crystal, symmetry, system, functional, remark, result
alpha-TeO2, P41212, "W substituting for Te, 1 in 8", PBEsol, -, substitution energy E_sub -0.8 eV
SnSb₃Te₆, -, 2D sheet, vdW-DF-cx, -, workfunction 4.8 eV
Ba₃Bi₂S₈, #164, -, HSE06, -, mass density 4.621 g/cm^3; mean distance to the closest neighbouring atom 2.568 Å; length of lattice vector a 7.041 Å; c lattice constant 9.092 Å; mean separation ⟨d⟩ between bismuth and its 4 closest neighbors 2.404 Å
Sc2PdCu2, P4/mbm, -, HSE06, -, electronic density of states near the Fermi level (within about 0.4 eV) 0.602 states/eV per atom
Mn₃Pd₄Zn, #139, "gallium substitutional on zinc (GaZn), 1 out of 4", PBEsol, -, substitution energy E_sub -0.4 eV
Ga8PAs7, Pmm2, -, r2SCAN, -, length of lattice vector a 3.987 Å; lattice parameter b 15.96 Å; c lattice constant 5.635 Å
Y₂PtIn (1 1 0), #123, 5.0-Å-thick slab, optB88-vdW, -, electronic density of states near the Fermi level (within about 0.2 eV) 0.862 states/eV per atom
PdNi₃, #166, -, LDA+SOC, -, electronic density of states near the Fermi level (within about 0.2 eV) 1.722 states/eV per atom; largest atomic spin magnetic moment 0.651 μ_B; largest orbital moment magnitude on any atom 0.055 μ_B
Nb₅Mo₅Si₆, #1, -, r2SCAN, -, length of lattice vector a 5.012 Å; lattice parameter b 7.364 Å; c lattice constant 7.383 Å
MgNiZn11, P-1, -, r2SCAN, -, electronic density of states near the Fermi level (within about 0.4 eV) 0.301 states/eV per atom
Ca₂CdI₆, #162, -, optB86b-vdW, -, directionally averaged hole effective mass (harmonic mean) 0.832 m₀
CsNiCl3-type cesium cadmium tribromide, -, "neutral native cadmium interstitial (Cdᵢ), vs. pure elements, 30 atoms/cell", HSE06, doubtful: it includes the strain energy of another functional's geometry, E_form 1.7 eV
MnTiF6, R-3, "neutral Ti interstitial, 32-atom cell, from the pure elements", PBEsol, -, E_form 0.6 eV
HfAg₃S₄, #215, "neutral vacant sulfur site (VS), 32-atom supercell", r2SCAN, -, average outward displacement of the defect's nearest neighbors 0.384 Å; displacement d_max of the most displaced host atom 0.580 Å
Ba₂Sr₆Ca (0 0 1), #12, 11.9-Å-thick slab, r2SCAN+SOC, doubtful: it includes the strain energy of another functional's geometry, E_surf 0.4 J/m^2
ordered Mg₀.₄Cd₀.₆S, #166, "indium substitutional on cadmium (InCd) (site 2 of 2), 1 out of 9", SG4, -, substitution energy E_sub 0.2 eV
ScHfIr₂ (1 1 0), #123, 6.6-Å-thick slab, r2SCAN, -, workfunction 4.3 eV
Rb₂MgCl₂Br₂ (1 0 0), #139, 12.5-Å-thick slab, HSEsol, doubtful: it includes the strain energy of another functional's geometry, E_surf 0.2 J/m^2
Si2CGe, C2/m, "(010) surface, 5.3 Å film", PBEsol, -, electronic density of states near the Fermi level (within about 0.2 eV) 0.298 states/eV per atom
ordered Ti₂PdSi₀.₅Ge₁.₅, #38, -, PBEsol, -, electronic density of states near the Fermi level (within about 0.4 eV) 0.652 states/eV per atom; Voigt–Reuss–Hill shear modulus 87.51 GPa; polycrystalline Young's modulus (Hill) 221.4 GPa; highest phonon frequency at q = 0 for the cell used in the calculation 399.2 1/cm; alloy formation enthalpy from the P4/mbm parent compounds Ti₂PdSi₂ and Ti₂PdGe₂ 1.770 meV/atom; Poisson's ratio νH in the Hill approximation 0.265
BaCo₂B₂ (1 0 0), #139, 12.6-Å-thick slab, r2SCAN+rVV10, -, workfunction 3.5 eV
Al2Te2ClI, Cm, "neutral Cl vacancy, 36-atom cell", rVV10, -, net μ_spin per cell 1 μ_B; largest atomic spin magnetic moment 0.313 μ_B
Mg₂Rh₅CoB₂, #127, "neutral boron-on-rhodium antisite defect (BRh) (14-fold site), vs. pure elements, 40 atoms/cell", optPBE-vdW, doubtful: it includes the strain energy of another functional's geometry, E_form 1.8 eV
K₂TeI₂Br₂, #69, -, PBEsol, -, calculated band-gap energy 1.2 eV
Ag₅InSn, #15, "neutral tin-on-indium antisite defect (SnIn), vs. pure elements, 28 atoms/cell", PBEsol, -, E_form 0.2 eV
Rh₂ZnIn₅, #84, -, PBEsol, -, incompressibility 95 GPa
MnPt2Sn4, R-3m, -, r2SCAN, -, calculated band-gap energy 0.0 eV
CoNi2CuAl4, P4mm, "neutral Ni-on-Al antisite (next to 6 Al, 4 Cu and 4 Ni), 32-atom cell", PBEsol, doubtful, net μ_spin per cell 1.544 μ_B
Zr2Pt2Se7Te, P3m1, "Ta substituting for Zr (site 1 of 2), 1 in 6", HSE06+D3(BJ), -, electronic density of states near the Fermi level (within about 0.4 eV) 0.161 states/eV per atom
ordered K₀.₅Rb₁.₅CdCl₂Br₂, #38, -, MS1, doubtful, directionally averaged hole effective mass (harmonic mean) 4.301 m₀
Y2TeSe2, C2/m, -, r2SCAN, -, calculated band-gap energy 1.0 eV
TiTaNbRh, #99, -, mBEEF, doubtful: it includes the strain energy of another functional's geometry, formation enthalpy -0.4 eV per atom